Formula & Space group & System & Method & Remark & Result \\
\hline
NbCo2Ni & R-3m & (0001) surface, 12.3 Å film & SevenNet-l3i5 (machine-learned potential) & - & surface energy 1.87 J/m² \\
potassium hexachlorotechnetate(IV) & - & (111)-oriented film, about 11 Å thick, with Ag for the outermost K & vdW-DF3-opt1 & - & density of states within about 0.2 eV of the Fermi level 1.188 states/eV per atom \\
Ag1 Mg4 Y5 & P4/mmm & neutral magnesium-site vacancy (8-fold site), 40-atom cell, from the pure elements & r²SCAN & - & formation energy 1.74 eV \\
Ga1 In3 P4 & R3m & neutral gallium-site vacancy (site 1 of 2), 48-atom cell, from the pure elements & SG4 & doubtful: it includes the strain energy of another functional's geometry & formation energy 4.18 eV \\
Ga1 In5 Se6 & P3m1 & aluminum dopant on an indium site (site 2 of 5), 1 in 20 & HSE06+D3(BJ) & - & substitution energy -0.40 eV \\
In3Sn & I4/mmm & - & MACE-MPA-0 (machine-learned potential) & doubtful: it relaxed to a cell whose proportions differ from the given one's by over 8% & elastic constant C44 8.24 GPa; Poisson's ratio (Hill average) 0.442 \\
Ga4 Mg1 Sr1 & - & (10$\bar{1}$0)-oriented film, about 12 Å thick (on the ordered crystal's own axes) & MS-PBEl & doubtful & density of states within about 0.2 eV of the Fermi level 0.380 states/eV per atom \\
HfZrSe3Te & C2/m & sheet, 2 layers & HSE06+D3 & - & electron affinity 5.04 eV \\
C1 Hf2 N4 Ti3 & I4mm & - & PBEsol & - & density of states within about 0.4 eV of the Fermi level 0.359 states/eV per atom \\
Mg4PdZn2 & R-3m & (0001) surface, 7.2 Å film & r²SCAN & doubtful & density of states within about 0.2 eV of the Fermi level 0.335 states/eV per atom \\
Ge6 S4 Se1 Te1 & Cm & - & PBE0 & doubtful: it includes the strain energy of another functional's geometry & energy of mixing from Ge6TeSe5 and Ge6TeS5 in the Cm structure -0.226 meV/atom \\
Ag8 Sb1(100) slab & I4/mmm & 8.7 Å film & LDA & doubtful: it includes the strain energy of another functional's geometry & surface energy 1.32 J/m² \\
TaWV2S8 & P3m1 & neutral S vacancy (site 6 of 8), 36-atom cell & optB88-vdW & - & density of states within about 0.4 eV of the Fermi level 0.466 states/eV per atom; spin polarisation near the Fermi level -4.15 %; net spin moment of the cell 3.142 μB; largest spin moment on one atom 0.792 μB \\
Al1 Ga2 N1 P2(100) slab & I$\bar{4}$m2 & 7.3 Å film & HSE06 & - & surface energy 0.81 J/m² \\
orthorhombic UB$_{2}$C & - & neutral boron-on-carbon antisite, 32-atom cell & PBEsol & - & mean outward shift of the defect site's first shell of neighbours 0.067 Å; largest shift of a host atom 0.068 Å \\
Rh1 Sn2 & I4/mcm & cadmium dopant on a tin site, 1 in 16 & PBEsol & - & density of states within about 0.4 eV of the Fermi level 0.413 states/eV per atom \\